Computed values

| Formula | Space group | Theory | Energy above this structure for a polymorph in space group Pm-3m [eV/atom] | Energy above this structure for a polymorph in space group I4/mcm [eV/atom] |
|---|---|---|---|---|
| Pt3Al | P4/mbm | rev-vdW-DF2 | 0.019 | 0.002 |